First-principles data

* hafnium zirconium indium nitride (HfZr5In3N3) in Cm: r²SCAN avg. NN distance at the In site (13 neighbors) 3.242 Å